Computed values

* ZrAsSe in P4/nmm, #129: r2SCAN+rVV10 formation enthalpy -1.23 eV atom⁻¹
* Cr3TcRu5Ge3 in P3m1: GGA-PBEsol formation enthalpy -0.19 eV atom⁻¹